Q: What does DFT (r2SCAN) give for the V-Cu-Al compound VCu2Al in Fm-3m, cubic (remark: doubtful: two programs disagree under PBEsol)?
A: The n(589 nm) is 2.509 and the optical extinction coefficient at a wavelength of 589 nm is 2.476.